Simulation summary

PBEsol on HSE06 geometries gives Ni on C's site in C (space group Fd-3m) (charge +1, spin 1/2, about C2v symmetry, nucleus: C with 4 C at 1.52 to 1.56 Å, 2.47 Å from the atom with the most spin, mean of 4 alike) an isotropic ¹³C hyperfine coupling constant of -6.44 MHz, a ¹³C anisotropic hyperfine parameter b (A∥ = a + 2b) of 0.76 MHz and a Voronoi spin population of the atom of 0.001 electrons. DD-PBE0 on HSE06 geometries gives Si-site vanadium complexed with a C monovacancy in 4H-CSi (space group #186) (4H polytype, charge -2, spin 1/2, on the hexagonal site of C and the quasi-cubic site of Si, about Cs symmetry, nucleus: C with 4 Si at 1.88 to 1.91 Å, 2.85 Å from the atom with the most spin) an isotropic ¹³C hyperfine coupling constant of -9.91 MHz, a ¹³C anisotropic hyperfine parameter b (A∥ = a + 2b) of -0.61 MHz and a Voronoi spin population of the atom of -0.010 electrons. DD-PBE0 on HSE06 geometries gives a C–Nb defect pair (C_O–Nb_Zr) in monoclinic O2Zr (charge -2, spin 1/2, on the O site with 4 Zr at a mean 2.21 Å, about C1 symmetry, nucleus: C with 1 Nb at 2.02 Å and 3 Zr at 2.15 to 2.21 Å, part of the defect, 2.02 Å from the atom with the most spin) an isotropic ¹³C hyperfine coupling constant of -13.5 MHz, a ¹³C anisotropic hyperfine parameter b (A∥ = a + 2b) of 2.69 MHz and a Voronoi spin population of the atom of 0.001 electrons. DD-PBE0 on HSE06 geometries predicts that a C–Sn defect pair (C_O–Sn_In) in bixbyite In2O3 (space group #206) (charge 0, spin 1/2, on the In site with 6 O at a mean 2.18 Å, about C1 symmetry, nucleus: C with 1 Sn at 2.12 Å and 3 In at 2.15 to 2.40 Å, part of the defect and with the most spin) has an isotropic ¹³C hyperfine coupling constant of 57.2 MHz, a ¹³C anisotropic hyperfine parameter b (A∥ = a + 2b) of 58.0 MHz and a Voronoi spin population of the atom of 0.711 electrons. DFT-HSE06 gives a C–C defect pair (C_O–C_O) in ordered Hf0.5Zr0.5O2 (space group #7) (polar orthorhombic phase, Hf and Zr in alternate (001) planes, charge -1, spin 1/2, on the O site with 2 Hf and 2 Zr at a mean 2.19 Å and the O site with 2 Hf and 2 Zr at a mean 2.19 Å, about C1 symmetry, nucleus: C with 1 C at 1.46 Å, 2 Zr at 2.19 to 2.21 Å and 2 Hf at 2.33 to 2.56 Å, part of the defect and with the most spin) (remark: this charge is never the stable one) an isotropic ¹³C hyperfine coupling constant of 26.6 MHz, a ¹³C anisotropic hyperfine parameter b (A∥ = a + 2b) of 36.3 MHz, a Voronoi spin population of the atom of 0.401 electrons, a s-orbital spin population in the atom's PAW sphere of 0.010 electrons and a p contribution to the site's PAW-sphere spin magnetisation of 0.194 electrons. PBEsol on HSE06 geometries gives a C–N defect pair (C_N–N_O) in sinoite (N2OSi2) (charge -1, spin 1/2, about C1 symmetry, nucleus: C with 3 Si at 1.79 to 1.82 Å, part of the defect and with the most spin) an isotropic ¹³C hyperfine coupling constant of 41.2 MHz, a ¹³C anisotropic hyperfine parameter b (A∥ = a + 2b) of 55.5 MHz and a Voronoi spin population of the atom of 0.649 electrons.